We ran HSE06 on V on Zn's site in YZnPO [R-3m] and found that its (+1/0) defect level above the top of the valence band is 0.70 eV, its (+1/0) defect level below the bottom of the conduction band is 1.34 eV, its (0/-1) defect level above the top of the valence band is 1.47 eV, its (0/-1) defect level below the bottom of the conduction band is 0.58 eV, its (-1/-2) defect level above the top of the valence band is 1.94 eV and its (-1/-2) defect level below the bottom of the conduction band is 0.10 eV. We ran r2SCAN on Ca on Ga's site next to Cl on O's site in β-Ga2O3 [C2/m] and found that its Eb (energy released on pairing) for (Ca_Ga–Cl_O)^•• from Ca_Ga^• + Cl_O^• is 0.47 eV, its Eb (energy released on pairing) for (Ca_Ga–Cl_O)^• from Ca_Ga^× + Cl_O^• is 0.19 eV and its Eb (energy released on pairing) for (Ca_Ga–Cl_O)^× from Ca_Ga′ + Cl_O^• is 0.49 eV. We ran r2SCAN+rVV10 on a GaGeSb(01-11) slab [P-3m1] (GaGeSb termination above GaGeSb) and found that its Ga surface-atom displacement along the outward normal, referenced to the slab center is -0.47 Å, its Sb surface-atom displacement along the outward normal, referenced to the slab center is 0.38 Å and its Ge surface-atom displacement along the outward normal, referenced to the slab center is 0.02 Å. When a Te antisite on the Bi site (TeBi) in BiScTe3 [R3m] is calculated with r2SCAN+rVV10 with HSE06 band edges (remark: further charges may be stable), the (+1/0) defect level above the top of the valence band is 0.38 eV, the (+1/0) defect level below the bottom of the conduction band is 0.91 eV, the (0/-1) defect level above the top of the valence band is 0.57 eV, the (0/-1) defect level below the bottom of the conduction band is 0.72 eV, the (-1/-3) defect level above the top of the valence band is 0.60 eV and the (-1/-3) defect level below the bottom of the conduction band is 0.68 eV. When an orthorhombic silicon diselenide(010) slab (Se termination above Si, from the bulk band edges) is calculated with HSE06, the ionization potential is 6.2 eV. When the (100) surface plane of GaNbO4 (gallium niobate) [C2/m] (O termination above Nb) is calculated with r2SCAN, the O surface-atom displacement along the outward normal, referenced to the slab center is -0.28 Å. We ran HSE06 on the (110) surface plane of LaTaON2 (lanthanum tantalum oxynitride) [Fmmm] (ON termination above La2Ta2N2, from the bulk band edges) and found that its electron affinity is 3.5 eV. When a F dopant on an O site (FO) in Li4SeO5 [C2/c] (8f position, fractional coordinates 0.18, 0.33, 0.66, synthesis conditions most favouring the defect) is calculated with r2SCAN with HSE06 band edges, the formation energy for EF in the middle of the band gap is 0.96 eV. When a Mg interstitial defect (Mg_i) in monoclinic hafnium oxide (optimal growth conditions for forming the defect) is calculated with r2SCAN with HSE06 band edges (remark: further charges may be stable), the formation energy at the VBM for charge state +2 is -5.56 eV and the formation energy at the VBM for charge state +1 is -0.75 eV. We ran r2SCAN+rVV10 on a RbSb2(100) slab [C2/m] (Rb termination above Sb) and found that its Rb surface-atom displacement along the outward normal, referenced to the slab center is -0.25 Å. When the dilute limit of Ca doping in epsilon1-copper germanide is calculated with r2SCAN (remark: it replaces Cu; with a chemical potential of 0.0 eV for the replaced atom), the dissolution energy from the elemental solute is 0.57 eV. We ran RPA+ on HSE06's orbitals on interstitial Si (Si_i) diffusion in zinc-blende boron arsenide (doubly positive) (remark: In r2SCAN a form with the displaced host atom further from the guest, or the host further rearranged, lies up to 0.8 eV below the lowest compact form; this method missed its lab check) and found that its migration energy barrier for 3D percolation is 1.50 eV. We ran r2SCAN+rVV10 with HSE06 band edges on a Mg interstitial (Mg_i) in MgBe2Te3 [Cc] and found that its zero-phonon line for hole capture in charge state +1 is 2.00 eV, its lattice relaxation energy for hole capture by the +1 charge state is 0.13 eV, its emission peak energy for radiative hole capture in charge state +1 is 1.87 eV and its emission linewidth at 300 K for hole capture by the +1 charge state is 0.19 eV. When a Na3LiP2O7(110) slab [C2221] (Na termination above O (out of LiO), Li (out of LiO), O and NaPO) is calculated with r2SCAN, the surface energy per unit area is 0.6 J m-2. When a random substitutional alloy of Sn0.25Cd0.75Se [P63mc] is calculated with r2SCAN+rVV10 (remark: The cell didn't keep the structure that is given, since its atoms moved up to 1.1 Å from their sites, so its values are those of a distorted form), the average length of the cadmium–selenium bonds in this structure is 2.65 Å and the average length of the tin–selenium bonds in this structure is 2.89 Å. We ran r2SCAN on interstitial O (O_i) diffusion in bulk 2H-molybdenum disulfide (net charge 0) (remark: this method missed its lab check) and found that its ΔEm for migration in the (0 0 1) plane is 1.68 eV. We ran r2SCAN on a random substitutional alloy of Cu2Zn0.5Co0.5GeS4 [I-42m] and found that its mean magnitude of ms(Co) inside atomic spheres is 2.25 Bohr magnetons. We ran r2SCAN+rVV10 on LaCmO2Br2 [P4mm] and found that its net magnetic moment is 0.00 μB per formula unit. When the (110) surface of CaSeO4 [Cmce] (ending in O over O and CaSe) is calculated with r2SCAN, the occupied surface-state energy relative to the VBM is 0.28 eV and the tensile surface stress τ averaged over in-plane directions is 0.8 N/m. We ran r2SCAN+rVV10 with HSE06 band edges on a N dopant on a S site (NS) in Ba2BiInS5 [Cmc21] (crystallographic site 4a located at 0, 0.04, 0.63) (remark: further charges may be stable) and found that its (0/-1) defect level above the top of the valence band is 0.58 eV and its (0/-1) defect level below the bottom of the conduction band is 1.70 eV. We ran r2SCAN with HSE06 band edges on a vacant F site (VF) in TmMoO4F [C2/m] (optimal growth conditions for forming the defect) (remark: further charges may be stable) and found that its formation energy for EF in the middle of the band gap is -0.86 eV. We ran r2SCAN with HSE06 band edges on a vacant Ga site (VGa) in GaPSeS3 [P1] (remark: further charges may be stable) and found that its zero-phonon line for hole capture in charge state -2 is 2.02 eV, its lattice relaxation energy for hole capture by the -2 charge state is 1.01 eV, its ⟨ħω⟩ (h⁺ capture, initial q = -2) is 11 meV, its Huang–Rhys factor (lower bound) for hole capture in the -2 charge state is 90.6, its classical activation barrier to radiationless hole capture at a centre of charge -2 is 0.25 eV and its emission peak energy for radiative hole capture in charge state -2 is 1.01 eV. When a cobalt atom occupying a neodymium lattice site in alpha-neodymium metaborate (Δμ at the growth limit of lowest defect ΔHf) is calculated with r2SCAN with HSE06 band edges, the formation energy for EF in the middle of the band gap is 1.14 eV. When interstitial Cr (Cr_i) diffusion in orthorhombic disilicon dinitride oxide (doubly positive, unpaired electrons: 4) is calculated with r2SCAN, the barrier to migration in the [0 0 1] direction is 0.30 eV.